Within rev-vdW-DF2, CN(ads) on NiSi(111) with Ni/Si termination is found to have a shortest bond from adsorbate C to surface Si of 1.85 Å and a C-N bond length within the adsorbate of 1.17 Å.